First-principles data

compound  space group  case  method  remark  result
Cs<sub>2</sub>AgCrCl<sub>6</sub>  P-3m1  uniaxial [11-20] strain of +2%  HSE06  -  calculated band-gap energy 3.09 eV
HfTiNi<sub>2</sub>Si<sub>4</sub>  Pm  uniaxial [100] strain of +2%  GGA-PBE  -  cell length a 6.037 angstrom; unit cell dimension b 2.903 angstrom; unit cell dimension c 6.618 angstrom; D<sub>calc</sub> 6.529 g/cm³; average distance from each atom to its closest neighbor 2.438 angstrom; shortest center-to-vertex distance in the Hf coordination polyhedron 2.690 angstrom
YTaO<sub>4</sub>  P2<sub>1</sub>  +2% equibiaxial strain in (001), other strain components zero  revPBE  -  conduction-band effective mass 1.41 m0
ordered Sn<sub>0.25</sub>Si<sub>0.75</sub>O<sub>2</sub>  Immm  ε<sub>biax</sub> = -1.5% in the (010) plane  GGA-PBEsol  -  cell length a 5.571 angstrom; unit cell dimension b 6.100 angstrom; unit cell dimension c 6.158 angstrom; D<sub>calc</sub> 5.252 g/cm³; average distance from each atom to its closest neighbor 1.788 angstrom; shortest center-to-vertex distance in the Si coordination polyhedron 1.758 angstrom
Ga<sub>4</sub>SnO<sub>8</sub>  C2/m  -  GGA-PBEsol  -  D<sub>calc</sub> 5.763 g/cm³; average distance from each atom to its closest neighbor 1.892 angstrom; cell length a 12.16 angstrom; unit cell dimension b 3.104 angstrom; unit cell dimension c 9.607 angstrom; lattice angle β of the conventional cell 123.3 degrees
GeIn2S2Te2  Imm2  -  PET-OMat-S (machine-learned potential)  -  ΔH<sub>f</sub> -0.20 eV/atom
VSnPtSe6  P3m1  -  r²SCAN  -  magnetization M 0.14 μB per atom
ZrAl  P4/mmm  +0.8% uniaxial strain along [001]  GGA-PBEsol  -  DOS within ~0.2 eV of E<sub>F</sub> 0.750 states/eV per atom; average electron speed at the Fermi level 4.912 10⁵ m/s; strain-induced change in total energy 0.373 meV per atom; applied uniaxial stress (σ > 0 for tension) 0.815 GPa
WVO4  Cmmm  -  r²SCAN  doubtful: it includes the strain energy of another functional's geometry  ΔH<sub>f</sub> -2.40 eV/atom
Co<sub>2</sub>Pd<sub>2</sub>SiGe  P3m1  uniaxial [0001] strain of -1.5%  PET-OMat-S (machine-learned potential)  doubtful: it relaxed to a cell whose proportions differ from the given one's by over 8%  strain-induced change in total energy 0.315 meV per atom; applied uniaxial stress (σ > 0 for tension) -0.423 GPa
K<sub>2</sub>Ag<sub>2</sub>SeTe  P4mm  -  PBE+D3  -  elastic tensor component C<sub>33</sub> 42.96 GPa; elastic tensor component C<sub>44</sub> 8.33 GPa; Poisson's ratio (Voigt–Reuss–Hill average) 0.311; longitudinal acoustic velocity (polycrystalline average) 2.846 km/s; polycrystalline transverse sound velocity 1.491 km/s; elastic Debye temperature θ<sub>D</sub> 162.9 K
TaNbAsP  Imm2  ε = +1.6% along [010], all other strain components zero  GGA-PBEsol  -  DOS within ~0.2 eV of E<sub>F</sub> 0.151 states/eV per atom; average electron speed at the Fermi level 3.541 10⁵ m/s; strain-induced change in total energy 3.938 meV per atom; applied uniaxial stress (σ > 0 for tension) 5.016 GPa